Simulation summary

Within PET-OMAD-S (machine-learned potential), InGa₄As₃Sb₂ in R3m is found to have a VRH shear modulus G of 29.07 GPa, a Hill-averaged Young's modulus of 73.91 GPa, an elastic stiffness constant C11 of 96.79 GPa, an elastic stiffness constant C12 of 33.74 GPa, an elastic stiffness constant C13 of 28.70 GPa and an elastic stiffness constant C33 of 109.0 GPa.

Within DFT-PBEsol, K₄Li₃AgSe₄ in I-42m is found to have a VRH shear modulus G of 15.85 GPa, a Hill-averaged Young's modulus of 39.93 GPa, a maximum zone-centre vibrational frequency of the computational cell of 351.5 cm⁻¹, a formation energy referenced to the P4/nmm phases of KAgSe and KLiSe of -4.975 meV per atom, a Poisson's ratio ν_H in the Hill approximation of 0.260 and a speed of sound (longitudinal, polycrystalline) of 3.772 km s⁻¹.

Within MACE-MPA-0 (machine-learned potential), Ca₇Pd₂Au₂ in Imm2 is found to have a VRH shear modulus G of 14.07 GPa, a Hill-averaged Young's modulus of 37.15 GPa, a Poisson's ratio ν_H in the Hill approximation of 0.320, a speed of sound (longitudinal, polycrystalline) of 3.353 km s⁻¹, an isotropic aggregate V_S of 1.725 km s⁻¹ and a Debye temperature (elastic) of 188.7 K.

Within PET-OMat-S (machine-learned potential), CoGa2Al6 in P-62m is found to have a VRH shear modulus G of 33.65 GPa, a Hill-averaged Young's modulus of 88.83 GPa, an elastic stiffness constant C11 of 145.3 GPa, an elastic stiffness constant C12 of 49.20 GPa, an elastic stiffness constant C13 of 65.35 GPa and an elastic stiffness constant C33 of 97.70 GPa.

RuFe₂Al₃ in P4/mmm was studied in SevenNet-l3i5 (machine-learned potential), where its VRH shear modulus G equals 92.67 GPa, its Hill-averaged Young's modulus equals 238.4 GPa, its elastic stiffness constant C11 equals 273.8 GPa, its elastic stiffness constant C12 equals 134.4 GPa, its elastic stiffness constant C13 equals 134.9 GPa and its elastic stiffness constant C33 equals 321.4 GPa.

CaSb₂F₁₂ in C2 was studied in rVV10, where its VRH shear modulus G equals 8.88 GPa, its Hill-averaged Young's modulus equals 22.71 GPa and its Poisson's ratio ν_H in the Hill approximation equals 0.279.

Within MACE-MPA-0+D3(BJ) (machine-learned potential), Ga₂Al₅N₇ in R3m is found to have a VRH shear modulus G of 112.4 GPa, a Hill-averaged Young's modulus of 283.2 GPa, an elastic stiffness constant C11 of 381.6 GPa, an elastic stiffness constant C12 of 119.6 GPa, an elastic stiffness constant C13 of 86.06 GPa and an elastic stiffness constant C33 of 419.7 GPa.

Within Stillinger-Weber (force field), Cd₂HgS₃ in Cmc2₁ is found to have a VRH shear modulus G of 35.21 GPa, a Hill-averaged Young's modulus of 89.13 GPa, a Poisson's ratio ν_H in the Hill approximation of 0.266, a speed of sound (longitudinal, polycrystalline) of 4.366 km s⁻¹, an isotropic aggregate V_S of 2.466 km s⁻¹ and a Debye temperature (elastic) of 279.5 K.

Within DFT (r2SCAN), CaHfN₂ in R-3m is found to have a VRH shear modulus G of 142.8 GPa, a Hill-averaged Young's modulus of 340.6 GPa, an elastic stiffness constant C11 of 403.5 GPa, an elastic stiffness constant C12 of 90.63 GPa, an elastic stiffness constant C13 of 75.41 GPa and an elastic stiffness constant C33 of 374.9 GPa.

Within SevenNet-0 (machine-learned potential), Ti₃Co in Imm2 (remark: doubtful: it relaxed to a cell whose proportions differ from the given one's by over 8%) is found to have a VRH shear modulus G of 24.81 GPa, a Hill-averaged Young's modulus of 69.93 GPa, a Poisson's ratio ν_H in the Hill approximation of 0.409, a speed of sound (longitudinal, polycrystalline) of 5.392 km s⁻¹, an isotropic aggregate V_S of 2.115 km s⁻¹ and a Debye temperature (elastic) of 288.4 K.

Sc₅Ni₄Zn in P4/mmm was studied in SevenNet-0 (machine-learned potential), where its VRH shear modulus G equals 19.55 GPa, its Hill-averaged Young's modulus equals 54.89 GPa, its elastic stiffness constant C11 equals 124.3 GPa, its elastic stiffness constant C12 equals 83.77 GPa, its elastic stiffness constant C13 equals 82.34 GPa and its elastic stiffness constant C33 equals 112.5 GPa.

Within MACE-MPA-0 (machine-learned potential), Sr₂CaIn₂As₄ in C2/m is found to have a VRH shear modulus G of 16.12 GPa, a Hill-averaged Young's modulus of 42.00 GPa, a Poisson's ratio ν_H in the Hill approximation of 0.303, a speed of sound (longitudinal, polycrystalline) of 3.416 km s⁻¹, an isotropic aggregate V_S of 1.816 km s⁻¹ and a Debye temperature (elastic) of 198.7 K.

HfNb₅C₄ in C2/m was studied in SevenNet-0 (machine-learned potential), where its VRH shear modulus G equals 85.04 GPa, its Hill-averaged Young's modulus equals 227.4 GPa, its Poisson's ratio ν_H in the Hill approximation equals 0.337, its speed of sound (longitudinal, polycrystalline) equals 6.369 km s⁻¹, its isotropic aggregate V_S equals 3.159 km s⁻¹ and its Debye temperature (elastic) equals 443.7 K.

Pb₆Se₅Te in C2/m was studied in PET-OMat-S (machine-learned potential), where its VRH shear modulus G equals 21.56 GPa, its Hill-averaged Young's modulus equals 55.41 GPa, its Poisson's ratio ν_H in the Hill approximation equals 0.285, its speed of sound (longitudinal, polycrystalline) equals 3.011 km s⁻¹, its isotropic aggregate V_S equals 1.651 km s⁻¹ and its Debye temperature (elastic) equals 174.7 K.

Mg₂ZnCdS₄ in Cm was studied in SevenNet-0 (machine-learned potential), where its VRH shear modulus G equals 21.81 GPa, its Hill-averaged Young's modulus equals 58.01 GPa, its maximum zone-centre vibrational frequency of the computational cell equals 320.5 cm⁻¹, its formation energy referenced to the P1 phases of MgZnS₂ and MgCdS₂ equals 6.574 meV per atom, its Poisson's ratio ν_H in the Hill approximation equals 0.330 and its speed of sound (longitudinal, polycrystalline) equals 5.190 km s⁻¹.

CsPS3 in Immm was studied in hybrid DFT (HSE06), where its VRH shear modulus G equals 3.62 GPa, its Hill-averaged Young's modulus equals 9.35 GPa, its Poisson's ratio ν_H in the Hill approximation equals 0.291, its speed of sound (longitudinal, polycrystalline) equals 2.168 km s⁻¹, its isotropic aggregate V_S equals 1.177 km s⁻¹ and its Debye temperature (elastic) equals 121.8 K.